DFT results

InGaZnO₄ quenched into the amorphous state at 270 K ps⁻¹, O atom (bonded to 1 In, 1 Ga and 1 Zn; 3.24 Å from the defect) at interstitial H (charge -1; as H on metal; nearest metals Zn at 1.7 Å, In at 2.0 Å, Zn at 2.1 Å, Ga at 2.7 Å and Ga at 3.4 Å) by r2SCAN (remark: such values missed their lab check; a learned potential made the glass; usually not the lowest form at this charge) → ¹⁷O NMR quadrupolar coupling parameter C_Q 4.88 MHz, EFG tensor asymmetry 0.58